Formula & System & Functional & Remark & Oxygen-17 quadrupolar coupling C_Q [MHz] \\
\hline
low-density amorphous structure of InGaZnO₄ at 4.75 grams per cubic centimetre & O atom (bonded to 1 In and 2 Ga; 3.68 Å from the defect) at an O vacancy holding one H (charge -1; as H on metal; the missing O was bonded to 3 In; nearest metals In at 1.6 Å, In at 1.9 Å, In at 2.1 Å, Zn at 3.0 Å and Zn at 3.3 Å) & HSE06 on r2SCAN geometries & such values missed their lab check; a learned potential made the glass; it may ionize in a larger cell; metals trap two of the electrons, and in HSE06 such forms are almost never as stable as charge +1 & 5.51 \\